Au$_{2}$Pd$_{2}$Zn in I4/mmm | GGA-PBEsol | bulk modulus 177 GPa
Al$_{3}$AsGa$_{3}$Sb$_{5}$ in P3m1 | PET-MAD-S 1.6 (machine-learned potential) | bulk modulus 54 GPa